* Mg2HfTi3O10 [Cm]: SevenNet-0 (machine-learned potential) E_f -3.11 eV/atom
* Mg2Zn3Se5 [I-4m2]: HSE E_f -1.08 eV/atom